DFT results

Task: estimate the r2SCAN + SOC result for tetragonal AgAlCd2Te4 (space group I-42m).
Answer: intrinsic σ/τ along the a axis at 900 K 0.0019 ×10¹⁸ per Ω m s and undoped conductivity σ along lattice vector c divided by scattering time τ at 900 K 0.0019 ×10¹⁸ per Ω m s

Q: What does HSE06 + SOC give for BaP4Te2 (space group Pnma)?
A: The intrinsic σ/τ along the a axis at 900 K is 0.00024 ×10¹⁸ per Ω m s, the undoped electrical conductivity over relaxation time along the b axis at 900 K is 0.00026 ×10¹⁸ per Ω m s and the undoped conductivity σ along lattice vector c divided by scattering time τ at 900 K is 0.00031 ×10¹⁸ per Ω m s.

Q: What does HSE06 + SOC give for orthorhombic Ba2Bi2Zn (space group Ibam)?
A: The intrinsic conductivity per unit relaxation time (σ/τ) at T = 300 K is 4.6 ×10¹⁸ per Ω m s, the intrinsic conductivity per unit relaxation time (σ/τ) at T = 600 K is 6.9 ×10¹⁸ per Ω m s and the intrinsic conductivity per unit relaxation time (σ/τ) at T = 900 K is 10 ×10¹⁸ per Ω m s.

Task: estimate the r2SCAN + SOC result for monoclinic Ba2PSbZn (space group P2_1/m) (remark: The undoped crystal's own electrons and holes change the coefficient by 10 μV/K or more up to 10¹⁸ per cm³ at 600 K and up to 10¹⁹ at 900 K, and the second set's often at heavier doping and lower temperature too. Those values hang on the gap, and on giving electrons and holes the same relaxation time. r2SCAN usually makes a gap too narrow. HSE06 gives these bands a gap of 0.92 eV).
Answer: intrinsic conductivity per unit relaxation time (σ/τ) at T = 600 K 0.019 ×10¹⁸ per Ω m s and intrinsic conductivity per unit relaxation time (σ/τ) at T = 900 K 0.26 ×10¹⁸ per Ω m s

Task: estimate the HSE06 + SOC result for half-Heusler BiNiY (space group F-43m).
Answer: intrinsic conductivity per unit relaxation time (σ/τ) at T = 300 K 0.14 ×10¹⁸ per Ω m s, intrinsic conductivity per unit relaxation time (σ/τ) at T = 600 K 1.7 ×10¹⁸ per Ω m s and intrinsic conductivity per unit relaxation time (σ/τ) at T = 900 K 5.0 ×10¹⁸ per Ω m s

Task: estimate the HSE06 + SOC result for Ge3AsP2 (space group C2/m).
Answer: intrinsic electrical conductivity in the most conductive direction divided by the relaxation time at 600 K 0.00035 ×10¹⁸ per Ω m s, intrinsic electrical conductivity in the most conductive direction divided by the relaxation time at 900 K 0.023 ×10¹⁸ per Ω m s, undoped conductivity-to-relaxation-time ratio in the second most conductive principal direction at 600 K 0.00021 ×10¹⁸ per Ω m s, undoped conductivity-to-relaxation-time ratio in the second most conductive principal direction at 900 K 0.015 ×10¹⁸ per Ω m s, lowest principal conductivity over scattering time at 600 K without doping 0.00015 ×10¹⁸ per Ω m s and lowest principal conductivity over scattering time at 900 K without doping 0.0082 ×10¹⁸ per Ω m s

Q: What does r2SCAN + SOC give for rhombohedral ordered CdTe0.2S0.8 (space group R3m) (remark: The undoped crystal's own electrons and holes change the coefficient by 10 μV/K or more up to 10¹⁹ per cm³ at 300 K, up to 10¹⁹ at 600 K and up to 10²⁰ at 900 K, and the second set's often at heavier doping and lower temperature too. Those values, of which some even have their sign reversed, hang on the gap, and on giving electrons and holes the same relaxation time. r2SCAN can close a real gap. HSE06 gives these bands a gap of 0.31 eV)?
A: The intrinsic σ/τ along the a axis at 300 K is 0.77 ×10¹⁸ per Ω m s, the intrinsic σ/τ along the a axis at 600 K is 1.9 ×10¹⁸ per Ω m s, the intrinsic σ/τ along the a axis at 900 K is 3.2 ×10¹⁸ per Ω m s, the undoped conductivity σ along lattice vector c divided by scattering time τ at 300 K is 0.39 ×10¹⁸ per Ω m s, the undoped conductivity σ along lattice vector c divided by scattering time τ at 600 K is 1.1 ×10¹⁸ per Ω m s and the undoped conductivity σ along lattice vector c divided by scattering time τ at 900 K is 1.9 ×10¹⁸ per Ω m s.

Q: What does HSE06 + SOC give for alpha-AuSe (space group C2/m)?
A: The intrinsic electrical conductivity in the most conductive direction divided by the relaxation time at 300 K is 59 ×10¹⁸ per Ω m s, the intrinsic electrical conductivity in the most conductive direction divided by the relaxation time at 600 K is 60 ×10¹⁸ per Ω m s, the intrinsic electrical conductivity in the most conductive direction divided by the relaxation time at 900 K is 64 ×10¹⁸ per Ω m s, the undoped conductivity-to-relaxation-time ratio in the second most conductive principal direction at 300 K is 52 ×10¹⁸ per Ω m s, the undoped conductivity-to-relaxation-time ratio in the second most conductive principal direction at 600 K is 54 ×10¹⁸ per Ω m s and the undoped conductivity-to-relaxation-time ratio in the second most conductive principal direction at 900 K is 58 ×10¹⁸ per Ω m s.

Task: estimate the HSE06 + SOC result for 2H-Te2W (space group P6_3/mmc).
Answer: intrinsic σ/τ along the a axis at 600 K 0.0012 ×10¹⁸ per Ω m s, intrinsic σ/τ along the a axis at 900 K 0.050 ×10¹⁸ per Ω m s, undoped conductivity σ along lattice vector c divided by scattering time τ at 600 K 0.00035 ×10¹⁸ per Ω m s and undoped conductivity σ along lattice vector c divided by scattering time τ at 900 K 0.014 ×10¹⁸ per Ω m s

Task: estimate the r2SCAN + SOC result for orthorhombic HfP2 (space group Pnma) (remark: The undoped crystal's own electrons and holes change the coefficient by 10 μV/K or more up to 10²¹ per cm³ at 300 K, up to 10²¹ at 600 K and up to 10²¹ at 900 K, and the second set's often at heavier doping and lower temperature too. Those values, of which some even have their sign reversed, hang on the overlap, and on giving electrons and holes the same relaxation time. r2SCAN can close a real gap. HSE06 gives these bands no gap).
Answer: intrinsic conductivity per unit relaxation time (σ/τ) at T = 300 K 84 ×10¹⁸ per Ω m s, intrinsic conductivity per unit relaxation time (σ/τ) at T = 600 K 85 ×10¹⁸ per Ω m s and intrinsic conductivity per unit relaxation time (σ/τ) at T = 900 K 87 ×10¹⁸ per Ω m s

Task: estimate the r2SCAN + SOC result for orthorhombic B2NiW2 (space group Immm) (remark: The undoped crystal's own electrons and holes change the coefficient by 10 μV/K or more up to 10²¹ per cm³ at 300 K, up to 10²¹ at 600 K and up to 10²¹ at 900 K, and the second set's often at heavier doping and lower temperature too. Those values hang on the overlap, and on giving electrons and holes the same relaxation time. r2SCAN can close a real gap. HSE06 gives these bands no gap).
Answer: intrinsic σ/τ along the a axis at 300 K 120 ×10¹⁸ per Ω m s, intrinsic σ/τ along the a axis at 600 K 130 ×10¹⁸ per Ω m s, intrinsic σ/τ along the a axis at 900 K 140 ×10¹⁸ per Ω m s, undoped electrical conductivity over relaxation time along the b axis at 300 K 110 ×10¹⁸ per Ω m s, undoped electrical conductivity over relaxation time along the b axis at 600 K 120 ×10¹⁸ per Ω m s and undoped electrical conductivity over relaxation time along the b axis at 900 K 140 ×10¹⁸ per Ω m s

Task: estimate the HSE06 + SOC result for tetragonal Ba2Ca2P2S (space group I4/mmm).
Answer: intrinsic conductivity per unit relaxation time (σ/τ) at T = 600 K 0.00013 ×10¹⁸ per Ω m s and intrinsic conductivity per unit relaxation time (σ/τ) at T = 900 K 0.0085 ×10¹⁸ per Ω m s

Task: estimate the r2SCAN + SOC result for monoclinic ordered Hg0.5Zn0.5Te (space group Cm) (remark: The undoped crystal's own electrons and holes change the coefficient by 10 μV/K or more up to 10¹⁸ per cm³ at 600 K and up to 10¹⁹ at 900 K, and the second set's often at heavier doping and lower temperature too. Those values, of which some even have their sign reversed, hang on the gap, and on giving electrons and holes the same relaxation time. r2SCAN usually makes a gap too narrow. HSE06 gives these bands a gap of 0.72 eV).
Answer: intrinsic conductivity per unit relaxation time (σ/τ) at T = 300 K 0.0016 ×10¹⁸ per Ω m s, intrinsic conductivity per unit relaxation time (σ/τ) at T = 600 K 0.10 ×10¹⁸ per Ω m s and intrinsic conductivity per unit relaxation time (σ/τ) at T = 900 K 0.48 ×10¹⁸ per Ω m s

Q: What does HSE06 + SOC give for monoclinic InSb2Se (space group C2/m)?
A: The intrinsic electrical conductivity in the most conductive direction divided by the relaxation time at 300 K is 0.15 ×10¹⁸ per Ω m s, the intrinsic electrical conductivity in the most conductive direction divided by the relaxation time at 600 K is 1.9 ×10¹⁸ per Ω m s, the intrinsic electrical conductivity in the most conductive direction divided by the relaxation time at 900 K is 6.0 ×10¹⁸ per Ω m s, the undoped conductivity-to-relaxation-time ratio in the second most conductive principal direction at 300 K is 0.031 ×10¹⁸ per Ω m s, the undoped conductivity-to-relaxation-time ratio in the second most conductive principal direction at 600 K is 0.41 ×10¹⁸ per Ω m s and the undoped conductivity-to-relaxation-time ratio in the second most conductive principal direction at 900 K is 1.3 ×10¹⁸ per Ω m s.

Q: What does r2SCAN + SOC give for triclinic CuP10 (space group P-1) (remark: The undoped crystal's own electrons and holes change the coefficient by 10 μV/K or more up to 10¹⁸ per cm³ at 900 K, and the second set's often at heavier doping and lower temperature too. Those values hang on the gap, and on giving electrons and holes the same relaxation time. r2SCAN usually makes a gap too narrow. HSE06 gives these bands a gap of 1.67 eV)?
A: The intrinsic electrical conductivity in the most conductive direction divided by the relaxation time at 600 K is 0.00031 ×10¹⁸ per Ω m s, the intrinsic electrical conductivity in the most conductive direction divided by the relaxation time at 900 K is 0.018 ×10¹⁸ per Ω m s, the undoped conductivity-to-relaxation-time ratio in the second most conductive principal direction at 600 K is 0.00015 ×10¹⁸ per Ω m s, the undoped conductivity-to-relaxation-time ratio in the second most conductive principal direction at 900 K is 0.0089 ×10¹⁸ per Ω m s, the lowest principal conductivity over scattering time at 600 K without doping is 6.5e-05 ×10¹⁸ per Ω m s and the lowest principal conductivity over scattering time at 900 K without doping is 0.0038 ×10¹⁸ per Ω m s.

Q: What does r2SCAN + SOC give for Cu2Al2TeSe3 (space group C2)?
A: The intrinsic electrical conductivity in the most conductive direction divided by the relaxation time at 900 K is 0.0014 ×10¹⁸ per Ω m s, the undoped conductivity-to-relaxation-time ratio in the second most conductive principal direction at 900 K is 0.0014 ×10¹⁸ per Ω m s and the lowest principal conductivity over scattering time at 900 K without doping is 0.0014 ×10¹⁸ per Ω m s.

Q: What does r2SCAN + SOC give for YZnAsO (space group P4/nmm)?
A: The intrinsic conductivity per unit relaxation time (σ/τ) at T = 900 K is 0.0016 ×10¹⁸ per Ω m s.

Task: estimate the HSE06 + SOC result for Cu2MgSe2 (space group R-3m).
Answer: intrinsic σ/τ along the a axis at 900 K 0.0023 ×10¹⁸ per Ω m s and undoped conductivity σ along lattice vector c divided by scattering time τ at 900 K 0.0022 ×10¹⁸ per Ω m s

Task: estimate the HSE06 + SOC result for CuInZrS3 (space group Cmcm).
Answer: intrinsic conductivity per unit relaxation time (σ/τ) at T = 600 K 0.00015 ×10¹⁸ per Ω m s and intrinsic conductivity per unit relaxation time (σ/τ) at T = 900 K 0.011 ×10¹⁸ per Ω m s

Task: estimate the HSE06 + SOC result for orthorhombic AsLaS (space group Pnma).
Answer: undoped conductivity σ along lattice vector c divided by scattering time τ at 300 K 0.85 ×10¹⁸ per Ω m s, undoped conductivity σ along lattice vector c divided by scattering time τ at 600 K 3.9 ×10¹⁸ per Ω m s and undoped conductivity σ along lattice vector c divided by scattering time τ at 900 K 7.5 ×10¹⁸ per Ω m s

Q: What does r2SCAN + SOC give for Li2CeN2 (space group P-3m1) (remark: The undoped crystal's own electrons and holes change the coefficient by 10 μV/K or more up to 10¹⁸ per cm³ at 900 K, and the second set's often at heavier doping and lower temperature too. Those values hang on the gap, and on giving electrons and holes the same relaxation time. r2SCAN usually makes a gap too narrow. HSE06 gives these bands a gap of 2.68 eV)?
A: The intrinsic σ/τ along the a axis at 900 K is 0.0041 ×10¹⁸ per Ω m s and the undoped conductivity σ along lattice vector c divided by scattering time τ at 900 K is 0.0045 ×10¹⁸ per Ω m s.

Q: What does r2SCAN + SOC give for trigonal ordered In0.25Ga0.75N (space group P3m1) (remark: The undoped crystal's own electrons and holes change the coefficient by 10 μV/K or more up to 10¹⁸ per cm³ at 900 K, and the second set's often at heavier doping and lower temperature too. Those values hang on the gap, and on giving electrons and holes the same relaxation time. r2SCAN usually makes a gap too narrow. HSE06 gives these bands a gap of 1.85 eV)?
A: The intrinsic σ/τ along the a axis at 600 K is 0.00023 ×10¹⁸ per Ω m s, the intrinsic σ/τ along the a axis at 900 K is 0.012 ×10¹⁸ per Ω m s, the undoped conductivity σ along lattice vector c divided by scattering time τ at 600 K is 0.00022 ×10¹⁸ per Ω m s and the undoped conductivity σ along lattice vector c divided by scattering time τ at 900 K is 0.011 ×10¹⁸ per Ω m s.

Task: estimate the r2SCAN + SOC result for CaPt3O6 (space group Cmmm) (remark: The undoped crystal's own electrons and holes change the coefficient by 10 μV/K or more up to 10¹⁸ per cm³ at 300 K, up to 10²⁰ at 600 K and up to 10²⁰ at 900 K, and the second set's often at heavier doping and lower temperature too. Those values hang on the gap, and on giving electrons and holes the same relaxation time. r2SCAN usually makes a gap too narrow. HSE06 gives these bands a gap of 1.02 eV).
Answer: intrinsic σ/τ along the a axis at 300 K 0.017 ×10¹⁸ per Ω m s, intrinsic σ/τ along the a axis at 600 K 0.39 ×10¹⁸ per Ω m s, intrinsic σ/τ along the a axis at 900 K 1.1 ×10¹⁸ per Ω m s, undoped electrical conductivity over relaxation time along the b axis at 300 K 0.011 ×10¹⁸ per Ω m s, undoped electrical conductivity over relaxation time along the b axis at 600 K 0.34 ×10¹⁸ per Ω m s and undoped electrical conductivity over relaxation time along the b axis at 900 K 1.3 ×10¹⁸ per Ω m s

Q: What does r2SCAN + SOC give for orthorhombic As2CaMgSr (space group Cmc2_1)?
A: The intrinsic conductivity per unit relaxation time (σ/τ) at T = 600 K is 1.7e-05 ×10¹⁸ per Ω m s and the intrinsic conductivity per unit relaxation time (σ/τ) at T = 900 K is 0.0019 ×10¹⁸ per Ω m s.